The etch step *Al + *OH + HCl(g) → *Al-Cl + H2O(g) (HCl turning OH into H2O) on α-Al2O3(0001) hydroxylated to 5.1 terminal OH and 5.1 bridging OH per nm² (supercell cross-section 1.37 nm²) was studied in r2SCAN+rVV10 (remark: the saddle covers only a later part of the step; so low a frequency is only rough), where its lower bound on the magnitude of the TS imaginary frequency equals 86 cm^-1.

Within r2SCAN+rVV10, the reaction Ta-O-H* + SiH3(NiPr2) → Ta-O-SiH3* + HNiPr2 (next cycle's ligand exchange; following O-H* + TaCl5 → O-TaCl4* + HCl and then O-TaCl4* + H2O → O-TaCl3(OH)* + HCl and then O-TaCl3(OH)* + H2O → O-TaCl2(OH)2* + HCl and then O-TaCl2(OH)2* + H2O → O-TaCl(OH)3* + HCl and then O-TaCl(OH)3* + H2O → O-Ta(OH)4* + HCl; the grafted Ta is bonded to one O and one OH of the surface) on α-cristobalite SiO2(101) with 4.9 single silanols per nm² (1.63 nm² cell) (remark: the saddle covers only a later part of the step; so low a frequency is only rough) is found to have a lower bound on the magnitude of the TS imaginary frequency of 68 cm^-1.

The reaction InMe3 → InMe2* + Me* (dissociative adsorption) on bare monoclinic ZrO2(-111) (slab area 1.33 nm² per cell) was studied in r2SCAN+rVV10 (remark: the saddle may be that of another motion; so low a frequency is only rough), where its lower bound on the magnitude of the TS imaginary frequency equals 40 cm^-1.

Within r2SCAN+rVV10, the etch step (*Si)SiF3 + *Ge-F → *Si-*Ge + SiF4(g), where the two that stay were already bonded before the step (SiF4 leaving, with a neighbour's F; once the site has reacted with 2 F2) on Si0.5Ge0.5(100)-2×1 with one F saturating the dangling bond of each dimer atom (reactant geometry at the Si center: r(Si-F) = 1.56, 1.58, 1.60 Å, r(Si-Si) = 2.33 Å, the 2.33 Å bond dissociates, in-plane cell area 1.22 nm²) (remark: one random arrangement of the alloy; so low a frequency is only rough) is found to have a lower bound on the magnitude of the TS imaginary frequency of 95 cm^-1.